Computed values

When hydrogen interstitial defect in amorphous In-Al-Zn oxide of metal composition In:Al:Zn = 3:1:2 (charge -1, as a hydroxyl whose O is bonded to Zn at 1.93 Å, In at 2.29 Å, In at 2.37 Å, with the next O 1.56 Å from H) is calculated with r2SCAN (remark: a learned potential made the glass; this method's wavenumbers just missed their lab check), the harmonic O-H stretch wavenumber is 2733 cm-1, the O-H bond length is 1.016 Å and the Bader charge of H is 0.61 e.